Calculated properties

With PBEsol, we obtain for a film, in (010) orientation, of Hf3Ti2In (t_film ≈ 13 Å, surface ∥ parent {110}_tet) a theoretical bandgap of 0.00 eV.
With LDA, we obtain for LaAgAl4Ge2(10-10) (No. 166) (slab thickness = 3.7 Å) a mean density of states in a window of roughly ±0.2 eV centred on E_F of 0.648 states/eV per atom.
With HSE06, we obtain for Ir4CuGa3 (I4/mmm) a theoretical bandgap of 0.00 eV.
Calculations on Ag4SiO4(001) (No. 86) (slab thickness = 7.0 Å) with r2SCAN yield an IP of 6.41 eV.
With HSE06, we obtain for ScPdP(10-10) (No. 189) (slab thickness = 22.6 Å) (remark: doubtful: it includes the strain energy of another functional's geometry) a surface energy σ of 1.77 J m-2.
With r2SCAN, we obtain for neutral B_{i} in Mn2ZnGa (No. 123) (32-atom supercell, referenced to the pure elements) an E_form of 0.91 eV.
Calculations on the (101) surface of CsRh2As2 (I4/mmm) (3.8 Å film) with LDA (remark: doubtful: it includes the strain energy of another functional's geometry) yield a surface energy σ of 1.07 J m-2.
With r2SCAN+D3(BJ), we obtain for LiTiSi2O6 clinopyroxene(001) (No. 15) (slab thickness = 9.9 Å) a largest atomic spin magnetic moment of 0.000 μB.
Calculations on Lu_{Sc} in ScIrRh6 (No. 225) (1 of 4 replaced) with rMS-RPBEl yield a mean density of states in a window of roughly ±0.4 eV centred on E_F of 0.871 states/eV per atom.
With PBEsol, we obtain for Sc4AsSe3 (No. 139) a theoretical bandgap of 0.00 eV.
Calculations on Ta2Mo3CrC6 (No. 156) with SCAN+rVV10 yield a mean density of states in a window of roughly ±0.4 eV centred on E_F of 0.423 states/eV per atom.
With r2SCAN, we obtain for a neutral Ni vacancy in CaMgNiGe2 (I-4m2) (25-atom cell) an average outward relaxation of the first-neighbor shell around the defect of 0.217 angstrom and a maximum atomic displacement in the host lattice of 0.218 angstrom.
With PBEsol, we obtain for I_{Te} (next to 4 Ge and 2 Sn) in Sn3Ge3Se4Te2 (No. 8) (1 of 6 replaced) (remark: doubtful) an energy of substitution of 0.25 eV.
Calculations on a film, in (100) orientation, of V4N3 (with a thickness of about 8 Å) with PBEsol yield a mean density of states in a window of roughly ±0.2 eV centred on E_F of 0.789 states/eV per atom.
Calculations on Na_{Cu} in 2H-ScCuO2 (No. 194) (1 of 8 replaced) with SG4 yield an energy of substitution of -1.19 eV.
Calculations on Sb_{Sn} in Pd5SnP (No. 123) (1 of 4 replaced) with r2SCAN+SOC yield an energy of substitution of 0.61 eV.
Calculations on MgCu3O4 (No. 65) with r2SCAN yield a magnetic moment of 0.33 Bohr magnetons per atom.
With r2SCAN, we obtain for TaWCN(11-20) (No. 187) (slab thickness = 5.8 Å) a mean distance to the closest neighbouring atom of 2.085 angstrom, an extent of the slab's atomic coordinates along the surface normal of 4.288 angstrom and a shortest nearest-neighbor distance of 2.006 angstrom.
With vdW-DF3-opt1, we obtain for Zr2Ta3Si4(010) (No. 14) (slab thickness = 6.8 Å) a mean density of states in a window of roughly ±0.2 eV centred on E_F of 0.725 states/eV per atom.
Calculations on Cd2OS(010) (No. 8) (slab thickness = 9.7 Å) with HSE06 yield a surface energy σ of 0.45 J m-2.
Calculations on Ru_{Re} in KReBr6 (No. 148) (1 of 4 replaced) with BLYP yield a spin polarisation near the Fermi level of 29.71 %.
Calculations on Hf5Zn2Ga (No. 139) with r2SCAN+rVV10 yield a mean density of states in a window of roughly ±0.4 eV centred on E_F of 0.753 states/eV per atom.
Calculations on Nb_{Ti} in Ti2VMo2 (No. 166) (1 of 14 replaced) with HSE06 yield a mean density of states in a window of roughly ±0.4 eV centred on E_F of 0.859 states/eV per atom.
With PBEsol, we obtain for K4Ag3AuZr2S8 (No. 5) a mean separation ⟨d⟩ between silver and its 4 closest neighbors of 2.547 angstrom and a mean separation ⟨d⟩ between gold and its 4 closest neighbors of 2.527 angstrom.